Q: What does RPBE//r²SCAN+rVV10 give for the reaction SiH3Cl(g) → SiH2Cl* + H* (dissociative adsorption) at two neighbouring top atoms (bare Si and bare Si) on otherwise H-terminated Si(111) (in-plane supercell area 1.15 nm²) (remark: r2SCAN+rVV10 missed its lab check on barriers)?
A: The forward reaction barrier from the adsorbed state is 0.00 eV, the saddle-point energy relative to the separated reactants is 0.15 eV, the E_a,rev is 2.13 eV and the ΔE‡_overall, largest rise from any state to a subsequent one is 0.15 eV.

Task: estimate the rev-vdW-DF2//r²SCAN+rVV10 result for the reaction O-ZrCl3* + H2O + H2O → O-ZrCl2(OH)* + HCl + H2O (co-reactant's ligand exchange; following O-H* + ZrCl4 → O-ZrCl3* + HCl; the grafted Zr is bonded to one O and one OH of the surface) on OH-terminated α-cristobalite SiO₂(101), 4.9 single SiOH/nm² (in-plane supercell area 1.63 nm²) (remark: r2SCAN+rVV10 missed its lab check on barriers).
Answer: forward reaction barrier from the adsorbed state 1.21 eV, saddle-point energy relative to the separated reactants -0.49 eV, E_a,rev (from adsorbed products) 0.20 eV and effective energy barrier including the desorption step (largest climb from any state to any later state) 1.94 eV

Task: estimate the rev-vdW-DF2//r²SCAN+rVV10 result for the reaction MoCl5 → MoCl4* + Cl* (opening one of the surface's Si-N bonds) on a-Si₃N₄ with 4.3 F/nm² and 4.3 NH/nm² (in-plane cell area 1.16 nm²) (remark: r2SCAN+rVV10 missed its lab check on barriers; its edge-sharing tetrahedra may be unusually reactive; one patch of a glass that a learned potential made; the slab has a lower form).
Answer: transition-state energy relative to the adsorbed state 0.49 eV and E_TS − E(separated reactants) -0.34 eV

Task: estimate the r²SCAN+rVV10 result for the reaction SnH3* → SnH* + H2(g) (elimination from an adsorbed fragment; the group's H leaves with one of its own H atoms) at two bonded surface atoms (Ge-SnH3 and Ge-H) on otherwise H-covered Si(110) (1.25 nm² cell) (remark: not checked against measurements; a higher saddle may lie on the way; the surface rearranged as it relaxed).
Answer: reaction barrier 1.37 eV and E_a,rev (from adsorbed products) 0.86 eV